First-principles data

r²SCAN+D3(BJ) predicts that a Lu dopant on a Hf site in monoclinic hafnium triselenide (P2₁/m) (1 out of 8) has a substitution energy of 0.06 eV. r²SCAN+rVV10 gives Zr4CuGa (P4/mcc) an electronic DOS in a window of about ±0.4 eV centered on the Fermi energy of 1.129 states/eV per atom.